DFT results

Compound; Symmetry; Method; Result
Cs2KIrF6; Fm-3m; r²SCAN shifted to the HSE06 gap+SOC; "direct absorption edge (α = 10 μm⁻¹) 8.96 eV; direct absorption coefficient at 589 nm 0.00 per μm; ideal solar cell efficiency for a 0.5 μm thick absorber with direct absorption only 0.0 %"
C28H20Cl6N4; P-1; r²SCAN+rVV10; "number of electrons in occupied 3p states per Cl atom 5.1; centroid of the occupied Cl 3p PDOS (E_VBM = 0) -3.72 eV"
NiTaSi; Pnma, no. 62; r2SCAN; V/N 13 Å³ per atom
Ga4Ir3Ru; I4/mmm, no. 139; r2SCAN; "ħω_p 5.68 eV; r.m.s. Fermi speed 10.1 ×10⁵ m/s; ρλ 16.0 ×10⁻¹⁶ Ω m²; minimum unscreened plasma frequency 5.59 eV; plasma frequency along the direction where it is highest 5.72 eV; ρ × λ (best axis) 15.7 ×10⁻¹⁶ Ω m²"
Tl2LiNaCl8; I-4, no. 82; r²SCAN+rVV10; "number of electrons in occupied 6s states per Tl atom 1.0; centroid of the occupied Tl 6s PDOS (E_VBM = 0) -5.71 eV; number of electrons in occupied 6p states per Tl atom 1.3; number of electrons in occupied 3p states per Cl atom 5.5; centroid of the occupied Cl 3p PDOS (E_VBM = 0) -1.18 eV"
YTmTl2Se4; P2/m, no. 10; r²SCAN+rVV10; "effective mass of electrons at an angle of 2° to the normal of the ab plane 0.81 m0; effective mass of electrons at an angle of 2° to the crystallographic a axis 0.96 m0; conduction-band effective mass along b 1.1 m0"
wurtz-stannite CdAg2GeS4; -; r2SCAN; "number of electrons in occupied 4p states per Ge atom 2.2; number of electrons in occupied 3p states per S atom 4.8; centroid of the occupied S 3p PDOS (E_VBM = 0) -3.07 eV"
Tl3LaCe2Se6; C2/m; r²SCAN+rVV10; "shortest Ce–Se bond length 2.98 Å; shortest La–Se bond length 3.01 Å; shortest Tl–Se bond length 3.31 Å"
AlPtCoTi; F-43m, no. 216; r2SCAN; "number of electrons in occupied 3d states per Ti atom 2.9; mean energy of the filled titanium 3d states measured from the Fermi level -2.74 eV; number of electrons in occupied 3d states per Co atom 7.8; mean energy of the filled cobalt 3d states measured from the Fermi level -2.54 eV; number of electrons in occupied 5d states per Pt atom 8.9; mean energy of the filled platinum 5d states measured from the Fermi level -4.84 eV"
Ta3S5; P1; r2SCAN; "ħω_p 0.48 eV; r.m.s. Fermi speed 1.79 ×10⁵ m/s; ρλ 437 ×10⁻¹⁶ Ω m²; minimum unscreened plasma frequency 0.34 eV; plasma frequency along the direction where it is highest 0.59 eV; ρ × λ (best axis) 313 ×10⁻¹⁶ Ω m²"
Zn2Ba2Si; C2/m, no. 12; r2SCAN; V/N 30 Å³ per atom
Al2Pt2NiFeTi2; P-4m2, no. 115; r2SCAN; "number of electrons in occupied 3d states per Ti atom 2.9; mean energy of the filled titanium 3d states measured from the Fermi level -2.74 eV; number of electrons in occupied 3d states per Fe atom 6.9; mean energy of the filled iron 3d states measured from the Fermi level -1.91 eV; number of electrons in occupied 3d states per Ni atom 8.9; mean energy of the filled nickel 3d states measured from the Fermi level -2.00 eV"